When InAs5O9 [P-3] is calculated with r2SCAN+rVV10, the net magnetic moment μ is 0.00 μB per atom.